Simulation summary

crystal & system & theory & on-site force constant of Mo (softest direction) [eV/Å²] & on-site force constant of Mo (intermediate direction) [eV/Å²] & on-site force constant of Mo (stiffest direction) [eV/Å²] \\
\hline
c-In2O3 & Mo-for-In substitution, C2-symmetric In site, charge +2, 1 unpaired electron & hybrid DFT (HSE06) & 29.4 & 32.9 & 35.3 \\